r²SCAN+rVV10 predicts that the reaction HfCp(NMe2)3 → C11H22HfN3* + H* (by C-H scission; HfCp(NMe2)3 = (cyclopentadienyl)tris(dimethylamido)hafnium) at a full inhibitor layer of benzotriazole (bound by benzotriazole → C6H5N3*; 2.0 per nm²), less one molecule per cell, on clean tungsten (110) surface (1.48 nm² periodic slab model) has a Bader charge of the reacting W atom at the transition state of 0.22 e, a Bader charge of the reacting C atom at the transition state of -0.46 e and a Bader charge of the reacting H atom at the transition state of -0.12 e.